Simulation summary

DFT-r2SCAN predicts that Zn8S6SeTe [R3m] has a minimum optical phonon frequency ω_min at the Γ point (imaginary modes negative) of 28.48 cm^-1, a mean phonon thermal conductivity κph at a temperature of 300 K of 11.14 W/m-K, a 300 K lattice thermal conductivity (LTC) transverse to the c axis of 12.39 W/m-K and a mean κ_lat of the monoisotopic crystal at T = 300 K of 11.63 W/m-K.
SevenNet-0+D3(BJ) (machine-learned potential) gives orthorhombic ThSeF2 [Pmmn, #59] (keeping the ThSF2 lattice) a minimum optical phonon frequency ω_min at the Γ point (imaginary modes negative) of 72.03 cm^-1.